Computed values

Crystal  Space group  Case  Method  Remark  Result  experiment
Zr₂Pd₂InBi  I4̄2d  -  PET-OMAD-S (machine-learned potential)  -  C44 50.87 GPa; Poisson's ratio (Voigt–Reuss–Hill average) 0.310; longitudinal wave speed c_L in a polycrystal 4.369 km s⁻¹; isotropic aggregate V_S 2.291 km s⁻¹; Debye temperature Θ_D from the average sound velocity 274.3 K  -
Rb₂SnSe₂O₈  R3̄m  -  SevenNet-l3i5 (machine-learned potential)  -  C44 14.03 GPa; Poisson's ratio (Voigt–Reuss–Hill average) 0.305; longitudinal wave speed c_L in a polycrystal 3.507 km s⁻¹; isotropic aggregate V_S 1.858 km s⁻¹; Debye temperature Θ_D from the average sound velocity 240.4 K  -
HgCdSTe  R3m  -  Stillinger-Weber (force field)  -  C44 19.69 GPa; Poisson's ratio (Voigt–Reuss–Hill average) 0.322; longitudinal wave speed c_L in a polycrystal 3.417 km s⁻¹; isotropic aggregate V_S 1.752 km s⁻¹; Debye temperature Θ_D from the average sound velocity 190.0 K  -
SiGe₇  P4̄m2  -  GFN1-xTB (tight binding)  -  C44 41.55 GPa; Poisson's ratio (Voigt–Reuss–Hill average) 0.285; hardness (Vickers, empirical estimate) 5.276 GPa; longitudinal wave speed c_L in a polycrystal 5.009 km s⁻¹; isotropic aggregate V_S 2.747 km s⁻¹; Debye temperature Θ_D from the average sound velocity 315.9 K  -
CdInAlSe₄  I4̄  -  SevenNet-0 (machine-learned potential)  -  C44 19.85 GPa; Poisson's ratio (Voigt–Reuss–Hill average) 0.265; longitudinal wave speed c_L in a polycrystal 3.011 km s⁻¹; isotropic aggregate V_S 1.704 km s⁻¹; Debye temperature Θ_D from the average sound velocity 183.5 K  -
bcc rubidium  -  -  vdW-DF  -  C44 3.59 GPa; Poisson's ratio (Voigt–Reuss–Hill average) 0.371  C44 1.71 GPa (cubic, single crystal, 170 K), Poisson's ratio 0.3 (bcc, 298 K)
LuGa₂  P6/mmm  -  PET-MAD-S 1.6 (machine-learned potential)  doubtful: it relaxed to a cell whose proportions differ from the given one's by over 8%  C44 57.76 GPa; Poisson's ratio (Voigt–Reuss–Hill average) 0.270; longitudinal wave speed c_L in a polycrystal 3.963 km s⁻¹; isotropic aggregate V_S 2.224 km s⁻¹; Debye temperature Θ_D from the average sound velocity 275.6 K  -
CaTl₂Bi₂  P6₃/mmc  -  MACE-MPA-0 (machine-learned potential)  -  C44 4.28 GPa; Poisson's ratio (Voigt–Reuss–Hill average) 0.364; longitudinal wave speed c_L in a polycrystal 1.937 km s⁻¹; isotropic aggregate V_S 0.897 km s⁻¹; Debye temperature Θ_D from the average sound velocity 89.54 K  -
LuIn₂  P6/mmm  -  MACE-MPA-0 (machine-learned potential)  -  C44 34.95 GPa; Poisson's ratio (Voigt–Reuss–Hill average) 0.319; longitudinal wave speed c_L in a polycrystal 3.025 km s⁻¹; isotropic aggregate V_S 1.560 km s⁻¹; Debye temperature Θ_D from the average sound velocity 177.9 K  -
BaVMnP₂  I4̄m2  -  PET-OMat-S (machine-learned potential)  -  C44 44.55 GPa; Poisson's ratio (Voigt–Reuss–Hill average) 0.210; longitudinal wave speed c_L in a polycrystal 4.643 km s⁻¹; isotropic aggregate V_S 2.812 km s⁻¹; Debye temperature Θ_D from the average sound velocity 340.3 K  -
LaRu₁₂  I4/mmm  -  PET-OMat-S (machine-learned potential)  -  C44 55.39 GPa; Poisson's ratio (Voigt–Reuss–Hill average) 0.300; longitudinal wave speed c_L in a polycrystal 4.990 km s⁻¹; isotropic aggregate V_S 2.666 km s⁻¹; Debye temperature Θ_D from the average sound velocity 353.9 K  -
Sc₂Ag₂Cu₂InSn  P4̄m2  -  PET-MAD-S 1.6 (machine-learned potential)  -  C44 53.18 GPa; Poisson's ratio (Voigt–Reuss–Hill average) 0.352; longitudinal wave speed c_L in a polycrystal 4.023 km s⁻¹; isotropic aggregate V_S 1.924 km s⁻¹; Debye temperature Θ_D from the average sound velocity 247.0 K  -
YHf3N4  P63/mmc  -  PET-OMAD-S (machine-learned potential)  -  C44 166.1 GPa; Poisson's ratio (Voigt–Reuss–Hill average) 0.231; longitudinal wave speed c_L in a polycrystal 6.023 km s⁻¹; isotropic aggregate V_S 3.561 km s⁻¹; Debye temperature Θ_D from the average sound velocity 513.6 K  -
Pt3Ni4Cu  I4/mmm  -  DFT-PBEsol  -  C44 129.8 GPa; Poisson's ratio (Voigt–Reuss–Hill average) 0.327; longitudinal wave speed c_L in a polycrystal 4.908 km s⁻¹; isotropic aggregate V_S 2.491 km s⁻¹; Debye temperature Θ_D from the average sound velocity 359.1 K  -
Ag3LaAs2  P-3m1  -  PET-MAD-S 1.6 (machine-learned potential)  -  C44 19.90 GPa; Poisson's ratio (Voigt–Reuss–Hill average) 0.373; longitudinal wave speed c_L in a polycrystal 3.563 km s⁻¹; isotropic aggregate V_S 1.602 km s⁻¹; Debye temperature Θ_D from the average sound velocity 194.8 K  -
GaGe  F-43m  on the lattice of SnGe  DFT-PBEsol  -  C44 10.66 GPa; Poisson's ratio (Voigt–Reuss–Hill average) 0.333; longitudinal wave speed c_L in a polycrystal 2.573 km s⁻¹; isotropic aggregate V_S 1.287 km s⁻¹; Debye temperature Θ_D from the average sound velocity 140.8 K  -
Ti2Mo2N3  I4/mmm  -  PET-OMat-S (machine-learned potential)  -  C44 117.9 GPa; Poisson's ratio (Voigt–Reuss–Hill average) 0.256; longitudinal wave speed c_L in a polycrystal 8.135 km s⁻¹; isotropic aggregate V_S 4.661 km s⁻¹; Debye temperature Θ_D from the average sound velocity 698.6 K  -
Hg₂Zn₂S₃Te  R3m  -  Stillinger-Weber (force field)  -  C44 19.18 GPa; Poisson's ratio (Voigt–Reuss–Hill average) 0.376; longitudinal wave speed c_L in a polycrystal 4.257 km s⁻¹; isotropic aggregate V_S 1.897 km s⁻¹; Debye temperature Θ_D from the average sound velocity 220.9 K  -
Hg₃ZnSTe₃  R3m  -  DFT (LDA)  -  C44 11.93 GPa; Poisson's ratio (Voigt–Reuss–Hill average) 0.361; longitudinal wave speed c_L in a polycrystal 3.088 km s⁻¹; isotropic aggregate V_S 1.440 km s⁻¹; Debye temperature Θ_D from the average sound velocity 155.9 K  -
In₈N₃As₄Bi  P3m1  -  PET-OMAD-S (machine-learned potential)  -  C44 10.36 GPa; Poisson's ratio (Voigt–Reuss–Hill average) 0.390; longitudinal wave speed c_L in a polycrystal 3.552 km s⁻¹; isotropic aggregate V_S 1.509 km s⁻¹; Debye temperature Θ_D from the average sound velocity 176.2 K  -
W₂PtAl₃  R3̄m  -  EAM (force field)  doubtful: it relaxed to a cell whose proportions differ from the given one's by over 8%  C44 65.12 GPa; Poisson's ratio (Voigt–Reuss–Hill average) 0.356; longitudinal wave speed c_L in a polycrystal 5.056 km s⁻¹; isotropic aggregate V_S 2.389 km s⁻¹; Debye temperature Θ_D from the average sound velocity 317.8 K  -
TiMoTaC₃  P3m1  -  MACE-MPA-0 (machine-learned potential)  -  C44 223.0 GPa; Poisson's ratio (Voigt–Reuss–Hill average) 0.251; longitudinal wave speed c_L in a polycrystal 7.821 km s⁻¹; isotropic aggregate V_S 4.511 km s⁻¹; Debye temperature Θ_D from the average sound velocity 679.0 K  -
PbZn₅Te₆  P3m1  -  SevenNet-0 (machine-learned potential)  -  C44 6.25 GPa; Poisson's ratio (Voigt–Reuss–Hill average) 0.374; longitudinal wave speed c_L in a polycrystal 3.034 km s⁻¹; isotropic aggregate V_S 1.360 km s⁻¹; Debye temperature Θ_D from the average sound velocity 144.0 K  -
CaLaPd₂Pb₂  P3̄m1  -  MACE-MPA-0 (machine-learned potential)  -  C44 22.52 GPa; Poisson's ratio (Voigt–Reuss–Hill average) 0.337; longitudinal wave speed c_L in a polycrystal 2.960 km s⁻¹; isotropic aggregate V_S 1.467 km s⁻¹; Debye temperature Θ_D from the average sound velocity 167.7 K  -